At the r2SCAN+rVV10 level, Fe13Ir3 (P4/mmm) shows a formation energy of -0.13 eV/atom.
According to vdW-DF3-opt1, PdAu3Cu2In3 (P-62m) has a computed band gap of 0.00 eV.
According to CHGNet 0.3.0 (machine-learned potential), the (100) face of sodium nickel dioxide (Pmmn) (11.2 Å thick) has a surface energy of 1.16 J/m2.
At the HSE06 level, Cu2CoCrO4 (C2/m) shows a lattice constant a of 5.012 Å, a lattice constant b of 2.914 Å and a lattice constant c of 11.33 Å.